DFT results

1. Sr2HfZrAs4 in P2/m: DFT-r2SCAN Vzz(Hf) -4.11 ×10²¹ V/m², (Vxx − Vyy)/Vzz at the Hf site 0.13, magnitude of e²qQ/h at the Hf site 335 MHz, highest Hf NQR frequency 71.7 MHz, Vzz(Zr) -1.79 ×10²¹ V/m², (Vxx − Vyy)/Vzz at the Zr site 0.11
2. lanthanum tritelluride in Cmcm: r2SCAN+rVV10 color coordinate L* 72, CIELAB a* 14, yellowness (b*) 20, colour coordinate C* (CIELAB) 25
3. Cm(OH)₂F in P2₁/m: DFT-r2SCAN average volume per atom 10.6 Å³/atom
4. CrAuSe₂ in R-3m: DFT-r2SCAN electron effective mass in the ab plane 0.68 m0, electron mass parallel to the c-axis 0.70 m0
5. WErO₄Br in P-1: DFT-r2SCAN bulk modulus B0 61 GPa
6. Sc₂Ca₂Ge₂O in I4/mmm: DFT-r2SCAN interband imaginary permittivity ε″ at 3 eV 11, interband imaginary permittivity ε″ at 5 eV 6.3
7. Zr₆AlN₄ in Cmcm: DFT-r2SCAN enthalpy of formation -1.51 eV per atom
8. GaYLaSi in Amm2: DFT-r2SCAN interband imaginary permittivity ε″ at 0.5 eV 27, interband imaginary permittivity ε″ at 0.75 eV 17, interband imaginary permittivity ε″ at 1 eV 17, interband imaginary permittivity ε″ at 1.25 eV 18, interband imaginary permittivity ε″ at 1.5 eV 15, interband imaginary permittivity ε″ at 2 eV 17
9. YBaLiBr₆ in P-31c: r2SCAN+rVV10 average electron effective mass 3.50 m0
10. CuSb₂S₄ in Fd-3m: DFT-r2SCAN density of states at the Fermi energy including spin-orbit interaction 0.31 per eV per atom
11. dicalcium ferrite in Fmmm: r2SCAN+U spacing between the uppermost valence band and the next one of like spin 0.00 eV
12. KSeO₃F in P-3m1: DFT-r2SCAN shortest Se–O bond length 1.61 angstrom, shortest Se–F bond length 1.76 angstrom, shortest K–O bond length 2.70 angstrom
13. ScK₃F₆ in P2₁/c: DFT-r2SCAN calculated E_gap 7.67 eV
14. Sn₄CuCoSr₂ in Amm2: DFT-r2SCAN (remark: metallic, and in good metals electrons carry most of the heat) B/G 1.67, longitudinal speed of sound 3.94 km/s, vt 2.27 km/s, Debye sound velocity vD 2.52 km/s, Debye temperature (ΘD) 256 K, κ_min 0.55 W/(m·K)
15. Y₅Si₃C in P6₃/mcm: DFT-r2SCAN 4d-projected electron count per Y site in the occupied bands 2.0, 3p-projected electron count per Si site in the occupied bands 3.2, DOS-weighted average of E − EF over occupied Si 3p states -1.76 eV, 2p-projected electron count per C site in the occupied bands 3.3, DOS-weighted average of E − EF over occupied C 2p states -1.61 eV
16. CaMg14ZnO16 in P4/mmm: DFT-r2SCAN mean Bader effective charge QB of Ca 1.47 e, mean Bader effective charge QB of Mg 1.74 e, mean Bader effective charge QB of Zn 1.29 e, mean Bader effective charge QB of O -1.70 e